## ScHfP2 (10-10) surface (R-3m), film thickness 5.3 Å
r²SCAN+SOC results
remark: doubtful: it includes the strain energy of another functional's geometry
γ_surf: 2.10 J/m2

## RuCo2Ag (P3m1)
SevenNet-0 (machine-learned potential) results
ΔHf: 0.25 eV/atom

## IrCo5 (010) surface (Cm), film thickness 3.8 Å
PBEsol results
mean distance to the closest neighbouring atom: 2.354 angstrom
slab thickness d between the centres of the outermost atoms: 2.614 angstrom
minimum distance between any two atoms: 2.306 angstrom

## CdZn6S7 (R3m)
vdW-DF-cx results
calculated width of the largest electronic gap close to EF: 1.728 eV
calculated highest occupied to lowest unoccupied eigenvalue gap: 1.728 eV

## Sn2In3AuS8 (R3m)
r²SCAN results
DOS within ~0.4 eV of EF: 0.092 states/eV per atom

## TiInAl2N4 (Pm)
PBEsol results
DOS within ~0.4 eV of EF: 0.383 states/eV per atom
near-EF spin polarization: 26.41 %
highest spin magnetic moment among all atomic sites: 0.490 μB
excess enthalpy over a mechanical mixture of P3m1 TiAlN2 and P3m1 InAlN2: 43.71 meV atom⁻¹

## MgAc2O4 (I4/mmm), (100) surface, 9.8 Å film
HSE06 results
ionization potential: 4.50 eV

## HfTi3W4As8 (Cm)
PET-OMAD-S (machine-learned potential) results
transverse elastic wave velocity in the polycrystal: 2.844 km/s
Debye temperature from elastic constants: 368.6 K

## LiAg3Cl4 (I-42m)
PBEsol results
hole effective mass (harmonic mean over directions): 1.563 m_0
median energy of optical transitions: 7.929 eV

## Pt5Ag6 (C2/m)
r²SCAN results
DOS within ~0.4 eV of EF: 0.469 states/eV per atom

## MgSc2Ir (Fm-3m), (110) surface, 4.7 Å film
v2-sregTM results
DOS within ~0.2 eV of EF: 1.385 states/eV per atom

## Zr3Ti3SiAs2 (P-62m)
PBEsol results
ΔHf: -1.03 eV/atom

## Mo6PtAl (P-4m2), neutral Mo-on-Pt antisite (Mo_{Pt}), 32-site supercell, all Δμ = 0 relative to the elemental phases
OFR2 results
remark: doubtful: it includes the strain energy of another functional's geometry
defect formation energy: 0.75 eV

## ZrCoSi3 (Cmmm), neutral Co vacancy, 50-atom cell
r²SCAN results
mean outward displacement of first-shell atoms from the defect site: -0.147 angstrom
maximum host-atom displacement: 0.161 angstrom

## LiBa5Nb4O15 (R-3m), neutral vacant Nb site (Vac_{Nb}) (6-fold site), 25-atom supercell
r²SCAN+rVV10 results
DOS within ~0.4 eV of EF: 0.940 states/eV per atom

## Cu2MoSe4 (P-42m)
LDA results
effective mass of electrons: 0.94 m_0